We ran r2SCAN+rVV10 on orthorhombic Ca<sub>2</sub>Ga<sub>2</sub>O<sub>5</sub>(010) grown on cubic ZnS(110) and found that its work of interfacial separation is 1.22 J m-2, its minimum interfacial distance is 1.96 Å and its interface dipole is -0.819 eV.

When hexagonal Zr<sub>5</sub>Ge<sub>3</sub>(10-10) grown on α-W(110) is calculated with r2SCAN+rVV10, the work of interfacial separation is 4.91 J m-2, the minimum interfacial distance is 2.52 Å and the contact potential is -0.592 eV.